First-principles data

DFT-r2SCAN gives tetragonal Ba$_{2}$YTaO$_{6}$ (100) (11.8 Å thick layer) a conduction band minimum below the vacuum level of 1.91 eV.

DFT-HSE06 predicts that Mg substituting for Ge in beta-Ge3N4 (space group P63/m) (1 in 12) has a calculated largest energy gap near the Fermi level of 1.546 eV, a calculated E$_{LUMO}$ − E$_{HOMO}$ of 0.000 eV, a total magnetic moment per cell of 2 μB and a maximum atom-resolved spin moment of 0.641 μB.

DFT-r2SCAN predicts that the (0001) surface of Ta2Mo5 (space group R-3m) (12.8 Å film) has a DOS within ~0.2 eV of E$_{F}$ of 0.560 states/eV per atom.

mBEEF gives La$_{3}$Y$_{2}$ScO$_{6}$ (space group C2/m) a calculated bandgap of 0.00 eV.

HSE12 gives MgHfTi$_{2}$O$_{7}$ (space group C2) a calculated largest energy gap near the Fermi level of 6.142 eV and a calculated E$_{LUMO}$ − E$_{HOMO}$ of 6.142 eV.

DFT (LDA) predicts that a 2D sheet of Bi$_{2}$SSe$_{2}$ (space group R3m) (2L) (remark: doubtful) has a conduction band minimum below the vacuum level of 5.93 eV.

DFT-PBEsol gives B19 WIr (001) (9.6 Å thick layer) a DOS within ~0.2 eV of E$_{F}$ of 0.848 states/eV per atom.

DFT (LDA) gives Mg$_{4}$In$_{2}$N (space group I4$_{1}$/amd) (remark: doubtful: it includes the strain energy of another functional's geometry) a ΔH$_{f}$ of -0.36 eV atom⁻¹.

DFT (LDA) gives LaAg$_{2}$Zn$_{2}$ (100) (space group I4/mmm) (8.5 Å thick layer) (remark: doubtful: it includes the strain energy of another functional's geometry) a surface energy σ of 1.07 J/m^2.

BEEF-vdW predicts that Ni substituting for Tl (site 1 of 2) in RbScTl$_{2}$Cl$_{6}$ (space group R3) (substituted fraction x = 1/6) has a total magnetic moment per cell of 1 μB and a maximum atom-resolved spin moment of 0.926 μB.

PET-OMat-S (machine-learned potential) gives Mn substituting for Ni in ScNi$_{6}$Si$_{6}$ (space group P$\bar{3}$1m) (substituted fraction x = 1/18) an energy of substitution of 0.23 eV.

DFT-PBEsol gives Co$_{4}$PdNi (space group P$\bar{6}$m2) a magnetization M of 1.28 μB per atom.

r2SCAN+D3(BJ) gives a neutral Sn-on-Cu antisite in CuInSn2 (space group P4/mmm) (32-atom cell) a DOS within ~0.4 eV of E$_{F}$ of 0.427 states/eV per atom.

DFT-r2SCAN predicts that Ir substituting for Sb (site 1 of 2) in weberite Ca$_{2}$Sb$_{2}$O$_{7}$ (substituted fraction x = 1/8) has a cell parameter a of 7.320 Å, a length of lattice vector b of 10.20 Å, a c-axis lattice parameter of 7.453 Å, an average nearest-neighbor distance at the 6-coordinate dopant site of 1.970 Å and a volumetric strain based on volume per atom of -0.556 %.

r2SCAN+rVV10 gives Lu substituting for Ba in BaH5O3Cl (space group P4/nmm) (1 in 4) an energy of substitution of 3.52 eV.

DFT-PBEsol gives Bi substituting for vanadium (site 1 of 3) in V$_{5}$S$_{8}$ (space group C2/m) (substituted fraction x = 1/10) (remark: doubtful: the moment doesn't fit the electron count, so bands are partly filled on this k-mesh) a DOS within ~0.4 eV of E$_{F}$ of 0.642 states/eV per atom, a spin polarisation near the Fermi level of 14.24 %, a total magnetic moment per cell of 2.405 μB and a maximum atom-resolved spin moment of 1.602 μB.

vdW-DF3-opt1 gives Se substituting for N in rock-salt YN (space group Fm-3m) (1 in 27) an energy of substitution of 1.49 eV.

DFT-PBEsol predicts that Cr$_{4}$AuGaC$_{2}$ (11$\bar{2}$0) (space group P$\bar{6}$m2) (7.1 Å thick layer) has a magnetization M of 0.50 μB per atom.

AM05 predicts that Hf$_{2}$RuSi$_{2}$ (space group C2/m) has a DOS within ~0.4 eV of E$_{F}$ of 0.488 states/eV per atom.

DFT-PBEsol predicts that ε-Fe2N-type W$_{2}$C (11$\bar{2}$0) (7.8 Å thick layer) has a DOS within ~0.2 eV of E$_{F}$ of 0.706 states/eV per atom.

DFT-HSE06 gives Ag$_{2}$BiSbF$_{8}$ (space group I4/mmm) a conduction-band effective mass of 0.51 m₀.

HSEsol predicts that La$_{3}$Rh$_{2}$CuIn$_{3}$ (10$\bar{1}$0) (space group P$\bar{6}$2m) (19.5 Å thick layer) has a work function of 2.66 eV.

DFT-r2SCAN predicts that Si$_{8}$CGe$_{7}$ (space group Cm) has a cell parameter a of 12.55 Å, a length of lattice vector b of 7.599 Å and a c-axis lattice parameter of 9.082 Å.

DFT-HSE06 predicts that the (101) surface of FeCo3Ga2 (space group P4/mmm) (8.1 Å film) (remark: doubtful: it includes the strain energy of another functional's geometry) has a surface energy σ of 1.86 J/m^2.

PBEsol+SOC predicts that FrMnCl$_{3}$ (space group P6$_{3}$/mmc) has a maximum atom-resolved spin moment of 4.415 μB and a maximum absolute site-resolved orbital moment m$_{orb}$ of 0.003 μB.

DFT-PBEsol predicts that a neutral vacancy on the K sublattice in K$_{2}$Li$_{2}$PbO$_{4}$ (space group C2/m) (27 atoms/cell) has a total magnetic moment per cell of 1 μB and a maximum atom-resolved spin moment of 0.130 μB.

DFT-HSE06 gives Ta$_{4}$Pt$_{2}$CoNiCu$_{4}$Al$_{4}$ (space group I$\bar{4}$2m) a DOS within ~0.4 eV of E$_{F}$ of 0.277 states/eV per atom and a mixing energy relative to Ta$_{2}$PtNiCu$_{2}$Al$_{2}$ and Ta$_{2}$PtCoCu$_{2}$Al$_{2}$ in the P$\bar{4}$m2 structure of -0.472 meV atom⁻¹.

DFT-r2SCAN gives Ti9In2Pd16 (space group Cm) (close pair) a minimum distance between the two indium atoms of 2.794 Å.

mBEEF predicts that W$_{6}$Mo (100) (space group Fmmm) (7.9 Å thick layer) has a DOS within ~0.2 eV of E$_{F}$ of 0.847 states/eV per atom.

DFT-r2SCAN gives a neutral vacancy on the B sublattice (site 6 of 8) in Fe$_{5}$Co$_{3}$B$_{8}$ (space group Pm) (32 atoms/cell) a DOS within ~0.4 eV of E$_{F}$ of 0.545 states/eV per atom, a spin polarisation near the Fermi level of -33.31 %, a total magnetic moment per cell of 17.43 μB and a maximum atom-resolved spin moment of 2.183 μB.

DFT-r2SCAN predicts that Zr$_{8}$Au (101) (space group I4/mmm) (11.6 Å thick layer) has a DOS within ~0.2 eV of E$_{F}$ of 1.240 states/eV per atom.

r2SCAN+rVV10 gives Cl on a lattice site (site 2 of 2) in graphite (C) (space group P6$_{3}$/mmc) (doped with 6.25% chlorine) (remark: doubtful: the cell's symmetry or starting geometry may have kept it from a lower structure) a cell parameter a of 2.531 Å, a c-axis lattice parameter of 6.666 Å, an average nearest-neighbor distance at the 3-coordinate dopant site of 1.670 Å and a volumetric strain based on volume per atom of 6.108 %.